DFT results

compound & case & functional & remark & absolute value of the defect energy difference between the two domains [eV] \\
\hline
180° domain wall on (100) in ferroelectric orthorhombic Pca2_1 Hf0.5Zr0.5O2 with La substituted for Hf at the wall & with the tetragonal pattern reversed and the polar layers in register, cations ordered in planes that alternate along c, charge -1, defect at (0, 0, 0) of the non-polar parent's cell, one defect per 51 Å² of wall & LDA on r2SCAN+rVV10 geometries & not checked against measurements; uncorrected for its images' field, which can attract the wall & 0.000 \\
a proton bound to O at the 180° domain wall on (100) in polar orthorhombic (Pca21) ZrO2 & with the tetragonal pattern kept and the polar layers in register, charge +1, defect at (0.25, 0.75, 0.25) of the non-polar parent's cell, 3-fold O site, one defect per 51 Å² of wall & r2SCAN on r2SCAN+rVV10 geometries & not checked against measurements; uncorrected for its images' field, which can attract the wall & 0.008 \\
Al substituting for Hf paired with an O vacancy at the 180° domain wall on (010) in polar orthorhombic (Pca2₁) HfO2 & opposite sign of tetragonal distortion in the two domains, no polar-layer offset, local Pbca structure, defect of charge +1 at fractional coordinates (0, 0, 0) and (-0.25, -0.25, 0.25) of the paraelectric parent, 3-coordinated oxygen site, wall area 53 Å² per defect & PBEsol on r2SCAN+rVV10 geometries & not checked against measurements; uncorrected for its images' field, which can attract the wall & 0.001 \\
Al substituting for Hf paired with an O vacancy at the 180° domain wall on (010) in polar orthorhombic (Pca2₁) Hf0.5Zr0.5O2 & unchanged tetragonal pattern, no offset of the polar layers, alternating (001) cation layers, defect complex of charge +1 at (0, 0, 0) and (0.25, -0.25, -0.25) in the nonpolar parent's unit cell, 3-coordinated O site, one complex per 53 Å² of domain wall & r2SCAN+rVV10 & not checked against measurements; uncorrected for its images' field, which can attract the wall & 0.139 \\
V_O at the 180° (100) domain wall in orthorhombic Pca2_1 ZrO2 & with the tetragonal pattern reversed and the polar layers in register, charge +2, defect at (0.25, 0.25, 0.25) of the non-polar parent's cell, 4-fold O site, one defect per 51 Å² of wall & HSE06 on r2SCAN+rVV10 geometries & not checked against measurements; uncorrected for its images' field, which can attract the wall & 0.001 \\
a vacancy of O at the 180° domain wall on (100) in polar orthorhombic (Pca21) Hf0.5Zr0.5O2 & with the tetragonal pattern reversed and the polar layers in register, cations ordered in planes that alternate along c, charge +2, defect at (0.25, 0.25, 0.25) of the non-polar parent's cell, 4-fold O site, one defect per 51 Å² of wall & HSE06 on r2SCAN+rVV10 geometries & not checked against measurements; uncorrected for its images' field, which can attract the wall & 0.054 \\
La substituting for Zr paired with an O vacancy at the 180° domain wall on (100) in polar orthorhombic (Pca2₁) ZrO2 & with the tetragonal pattern reversed and the polar layers in register, charge +1, defect at (0, 0, 0) and (0.25, -0.25, 0.25) of the non-polar parent's cell, 3-fold O site, one defect per 51 Å² of wall & r2SCAN on r2SCAN+rVV10 geometries & not checked against measurements; uncorrected for its images' field, which can attract the wall & 0.002 \\
Y in place of Hf paired with a vacancy of O at the 180° domain wall on (010) in polar orthorhombic (Pca21) Hf0.5Zr0.5O2 & with the tetragonal pattern kept and the polar layers in register, cations ordered in planes that alternate along c, charge +1, defect at (0, 0, 0) and (0.25, -0.25, -0.25) of the non-polar parent's cell, 3-fold O site, one defect per 53 Å² of wall & r2SCAN+rVV10 & not checked against measurements; uncorrected for its images' field, which can attract the wall; the defect changes its form as the wall passes & 0.067 \\
180° domain wall on (010) in ferroelectric orthorhombic Pca2_1 ZrO2 with Gd substituted for Zr at the wall & defect of charge -1 at (0, 0, 0) in paraelectric parent coordinates, one per 54 Å² of wall, tetragonal pattern unreversed, polar layers unshifted & LDA on r2SCAN+rVV10 geometries & not checked against measurements; uncorrected for its images' field, which can attract the wall & 0.001 \\
Y in place of Zr paired with a vacancy of O at the 180° domain wall on (100) in polar orthorhombic (Pca21) ZrO2 & with the tetragonal pattern reversed and the polar layers in register, charge +1, defect at (0, 0, 0) and (0.25, -0.25, -0.25) of the non-polar parent's cell, 3-fold O site, one defect per 51 Å² of wall & r2SCAN+rVV10 & not checked against measurements; uncorrected for its images' field, which can attract the wall & 0.101 \\
N in place of O at the 180° domain wall on (010) in polar orthorhombic (Pca21) Hf0.5Zr0.5O2 & with the tetragonal pattern kept and the polar layers in register, cations ordered in planes that alternate along c, at -2% biaxial strain across the polar axis, charge -1, defect at (0.25, 0.75, 0.25) of the non-polar parent's cell, 3-fold O site, one defect per 53 Å² of wall & HSE06 on r2SCAN+rVV10 geometries & not checked against measurements; the periodic cell distorts the wall's potential step; uncorrected for its images' field, which can attract the wall & 0.066 \\
V_O at the 180° (100) domain wall in orthorhombic Pca2_1 HfO2 & with the tetragonal pattern reversed and the polar layers in register, charge +1, defect at (0.25, 0.75, 0.25) of the non-polar parent's cell, 3-fold O site, one defect per 51 Å² of wall & HSE06 on r2SCAN+rVV10 geometries & not checked against measurements; uncorrected for its images' field, which can attract the wall & 0.002 \\
phosphorus substituting for nitrogen at the 180-degree domain wall on (21-30) in wurtzite AlN & IDB* model, kink interval 2½ cells, step mechanism: kink motion, charge: 0, wall area per defect: 82 Å² & HSE06 on r2SCAN+rVV10 geometries & not checked against measurements & 0.000 \\
Si-on-Hf substitutional defect at a head-to-tail 90° domain wall parallel to (011) in polar o-phase (Pca21) HfO2 & twin law (a,b,c) → (a,c,b), defect of charge 0 at (0.5, 0.5, 0) in the nonpolar parent-phase cell, 1 defect/74 Å² of wall & HSE06 on r2SCAN+rVV10 geometries & not checked against measurements & 0.013 \\
manganese–oxygen vacancy pair (Mn on the Ti site) located at the 180° (100) domain boundary in tetragonal PbTiO3 & with a and b clamped to SrTiO3, charge 0, defect at (0.5, 0.5, 0.5) and (0.5, 0.5, 0) of the non-polar parent's cell, one defect per 65 Å² of wall & LDA on r2SCAN+rVV10 geometries & not checked against measurements; the defect partly reverses its neighbours & 0.199 \\
180° domain wall on (100) in ferroelectric orthorhombic Pca2_1 Hf0.5Zr0.5O2 with Ce substituted for Hf at the wall & with the tetragonal pattern reversed and the polar layers in register, cations ordered in planes that alternate along c, charge 0, defect at (0, 0, 0) of the non-polar parent's cell, one defect per 51 Å² of wall & r2SCAN on r2SCAN+rVV10 geometries & not checked against measurements & 0.000 \\